Computed values

formula	space group	system	experiment	method	remark	calculated bandgap energy [eV]
(0 1 0)-oriented AgSn5 surface	Cmmm	film 22.0 angstroms in thickness	-	DFT-PBEsol	-	0.00
AuPb3	I-42m	-	band gap 0 eV (tetragonal, a metal, no gap)	DFT-HSE06	-	0.00
(0 0 1)-oriented TiPd2 surface	I4/mmm	film 12.9 angstroms in thickness	-	DFT-HSE06	-	0.00
(1 0 0)-oriented MnNi4Ge surface	C2/m	film 7.5 angstroms in thickness	-	HSEsol	-	0.00
SrLaF5	P4/mmm	-	-	DFT-PBEsol	-	5.55
(10-11)-oriented YScO3 surface	R-3	film 13.6 angstroms in thickness	YScO3 (phase not stated): band gap 5.8 eV (film, co-sputtered on Ge)	DFT-HSE06	-	4.36
BaCdSbBr	C2/m	-	-	r2SCAN0	-	1.50
Ga6PSb5	C2	-	-	DFT-PBEsol	doubtful: the gap is so narrow that the bands may be crossed or inverted	0.12